| crystal | functional | result |
|---|---|---|
| BF adsorbed on Pt(111) | rev-vdW-DF2 | d_min(B–Pt), adsorbate B to surface Pt 2.11 Å; d_B–F of the adsorbed species 1.31 Å |
| BO adspecies on the Si-terminated (011) surface of PtSi (cell axes b < a < c) | rev-vdW-DF2 | d_min(B–Pt), adsorbate B to surface Pt 2.08 Å; d_min(B–Si), adsorbate B to surface Si 2.35 Å; d_min(O–Si), adsorbate O to surface Si 1.77 Å; d_B–O of the adsorbed species 1.34 Å |